Calculated properties

HSE06+D3 predicts that CS2 (carbon disulfide) (space group #136) (+1.5% biaxial strain in the (001) plane) (remark: doubtful) has a hole eff. mass (directional harmonic avg.) of 1.212 m₀.
r2SCAN+rVV10 predicts that MnGeO2 (space group #36) (remark: doubtful) has a hole eff. mass (directional harmonic avg.) of 1.824 m₀.
rSCAN predicts that KHBr2 (space group #140) (+1.5% shear strain between [001] and [100]) has a hole eff. mass (directional harmonic avg.) of 1.051 m₀, an elastic strain energy of 0.110 meV/atom and a τ of 0.086 GPa.
DFT (r2SCAN) predicts that Au2AlBSe4 (space group #82) (remark: doubtful) has a hole eff. mass (directional harmonic avg.) of 0.713 m₀.
DFT (LDA) gives AgZnGaS3 (space group #8) (-1% biaxial strain in the (001) plane) a hole eff. mass (directional harmonic avg.) of 1.053 m₀.
DFT-PBEsol predicts that CaScAgTe3 (space group #63) (remark: doubtful: the gap is so narrow that the bands may be inverted) has a hole eff. mass (directional harmonic avg.) of 0.233 m₀.
DFT (r2SCAN) gives Ca4Sn2S3O5 (space group #6) (remark: doubtful) a hole eff. mass (directional harmonic avg.) of 0.865 m₀.
HISS gives LiFeBr2I2 (space group #5) (remark: doubtful) a hole eff. mass (directional harmonic avg.) of 2.590 m₀.
optPBE-vdW gives C10Br8N2 (space group #14) (at 2 GPa) (remark: doubtful) a hole eff. mass (directional harmonic avg.) of 2.796 m₀.
DFT-PBEsol predicts that Sr2SiCN4 (space group C2/m) (-2.4% biaxial strain in the (001) plane) has a hole eff. mass (directional harmonic avg.) of 1.169 m₀, an elastic strain energy of 4.565 meV/atom and a mean biaxial stress (tension positive) of -1.479 GPa.
DFT (r2SCAN) gives TlPbBr3 (space group #221) a hole eff. mass (directional harmonic avg.) of 0.161 m₀ and a total energy with respect to the Pnma structure of 117.4 meV/atom.
DFT (LDA) gives Ca2Sn4Se3S3 (space group #10) (remark: doubtful: the gap is so narrow that the bands may be inverted) a hole eff. mass (directional harmonic avg.) of 0.146 m₀.
r2SCAN+D3(BJ) gives C4Br2F6Te (space group #15) (on the lattice of C4Cl2F6Te) a hole eff. mass (directional harmonic avg.) of 1.987 m₀.
DFT (r2SCAN) predicts that Sn3Si2GeN8 (space group Cm) has a hole eff. mass (directional harmonic avg.) of 0.707 m₀.
DFT (LDA) gives ScInAl2O6 (space group P-3m1) a hole eff. mass (directional harmonic avg.) of 1.583 m₀.
DFT-PBEsol gives BaZnO2 (space group P3121) (+1% uniaxial strain along [0001]) a hole eff. mass (directional harmonic avg.) of 2.263 m₀, an elastic strain energy of 0.391 meV/atom and a uniaxial stress σ (positive in tension) of 0.820 GPa.
HSE06+D3(BJ) predicts that C12H12Cl4N2Ni (space group #2) (on the lattice of C12H12Cl4N2Pd) (remark: doubtful) has a hole eff. mass (directional harmonic avg.) of 3.345 m₀.
DFT (r2SCAN) gives MnC18N5H16O4 (space group #2) (remark: doubtful) a hole eff. mass (directional harmonic avg.) of 1.432 m₀.
DFT (LDA) gives Ca2MnI6 (space group #148) (remark: doubtful) a hole eff. mass (directional harmonic avg.) of 2.588 m₀.
DFT-PBEsol predicts that NaAlSiSe4 (space group #82) (on the lattice of NaAlSiS4) (remark: doubtful) has a hole eff. mass (directional harmonic avg.) of 1.331 m₀.
HLE16 predicts that MgCd2ZnO4 (space group Pmm2) (remark: doubtful) has a hole eff. mass (directional harmonic avg.) of 1.068 m₀.
vdW-DF-cx gives Tl2SnF2Cl4 (space group #12) (-1% biaxial strain in the (001) plane) a hole eff. mass (directional harmonic avg.) of 0.771 m₀.
DFT (LDA) predicts that C4H4AlI3N2 (space group #2) (on the lattice of C4H4GaI3N2) (remark: doubtful) has a hole eff. mass (directional harmonic avg.) of 1.803 m₀.
HISS predicts that CsVCl6 (space group #12) (remark: doubtful) has a hole eff. mass (directional harmonic avg.) of 3.171 m₀.
DFT-PBEsol predicts that high-temperature La2WO6 has a hole eff. mass (directional harmonic avg.) of 2.464 m₀.
DFT (r2SCAN) predicts that AgAl3As2Se2 (space group #115) has a hole eff. mass (directional harmonic avg.) of 0.416 m₀.
DFT (LDA) gives C28H30O2S2 (space group #2) a hole eff. mass (directional harmonic avg.) of 2.235 m₀.
DFT (r2SCAN) gives Cd6S5Te (space group R3) (+1% uniaxial strain along [1-100], other dimensions held) a hole eff. mass (directional harmonic avg.) of 0.437 m₀, an elastic strain energy of 0.426 meV/atom and a uniaxial stress σ (positive in tension) of 0.782 GPa.
DFT (LDA) gives zincblende Si0.5Ge0.5 (+1% uniaxial strain along [001]) a hole eff. mass (directional harmonic avg.) of 0.153 m₀, an elastic strain energy of 0.719 meV/atom and a uniaxial stress σ (positive in tension) of 1.142 GPa.
DFT (r2SCAN) predicts that theta-aluminum oxide (+1.2% uniaxial strain along [100]) has a hole eff. mass (directional harmonic avg.) of 3.974 m₀, an elastic strain energy of 0.823 meV/atom and a uniaxial stress σ (positive in tension) of 2.605 GPa.
DFT-PBEsol predicts that BeZn2Se2Te (space group #156) (+2.25% biaxial strain in the (10-10) plane, other dimensions held) has a hole eff. mass (directional harmonic avg.) of 0.282 m₀, an elastic strain energy of 9.765 meV/atom and a mean biaxial stress (tension positive) of 3.089 GPa.
TASK gives BaCO3 (space group Pmmn) (remark: doubtful) a hole eff. mass (directional harmonic avg.) of 2.340 m₀.